Relaxed structures from a DFT study of the aqueous cleavage of the Al-O bond of Al(OH)F(H2O)-OAl(OH)2(H2O) (a cluster model of Al2O3) by HF with H3O⁺; 3 further explicit waters, its parts already together

They can include metastable forms and fragments. Learned potentials proposed many of the starting structures.

An intermediate (2 Al, 2 F, 17 H and 10 O atoms, charge +1, singlet), relaxed in B3LYP-D4 in a continuum of water:
31
pbc="F F F"
O -0.267 1.094 2.003
Al -0.036 -0.552 1.246
O 0.508 -2.289 0.469
O -1.797 -0.799 0.777
O 0.549 0.231 -0.356
Al -0.263 1.41 -1.586
O -2.001 0.647 -1.249
O -0.572 2.594 -0.032
F -0.901 2.653 -2.649
F 0.081 0.232 -2.898
O -0.075 -2.328 -2.103
O 1.851 -0.564 1.952
O -0.373 -1.585 2.928
O 1.534 2.285 -1.814
H -0.458 2.083 0.857
H 0.299 -2.38 -0.513
H -2.014 0.021 -0.406
H -2.05 -1.704 0.55
H -2.727 1.281 -1.154
H -0.973 1.164 2.659
H -0.015 3.385 0.015
H 1.274 -0.25 -0.776
H 0.503 -2.859 -2.672
H 0 -1.401 -2.438
H 0.193 -3.093 0.911
H 2.232 0.311 2.135
H 2.519 -1.06 1.45
H 0.222 -1.446 3.683
H -1.28 -1.553 3.274
H 2.332 1.78 -1.586
H 1.705 2.695 -2.678

The products' complex (2 Al, 2 F, 17 H and 10 O atoms, charge +1, singlet), relaxed in B3LYP-D4 in a continuum of water:
31
pbc="F F F"
O 1.086 -0.94 2.034
Al 1.304 -2.147 0.776
O 1.402 -3.758 1.405
O -0.142 -2.035 -0.365
O 2.623 -1.487 -0.186
Al 0.456 1.717 -0.803
O 0.912 2.338 -2.647
O -1.378 2.403 -1.059
F 0.939 3.303 -0.257
F -0.066 0.217 -1.602
O -0.094 1.129 0.934
O -2.522 -2.144 0.648
O 2.221 1.023 -0.558
O -2.714 0.529 1.344
H 0.62 -1.19 2.844
H 1.411 -4.506 0.793
H -1.072 -2.13 0.038
H -0.149 -1.188 -0.899
H 1.167 1.67 -3.304
H -1.49 3.366 -1.114
H -1.928 2.015 -1.759
H 2.881 -1.938 -1.001
H 0.387 0.361 1.38
H -1.061 0.963 1.075
H 1.558 3.06 -2.719
H -2.668 -1.219 0.96
H -2.571 -2.695 1.445
H 2.407 0.024 -0.431
H 2.813 1.512 0.035
H -3.304 1.025 0.754
H -3.031 0.724 2.24
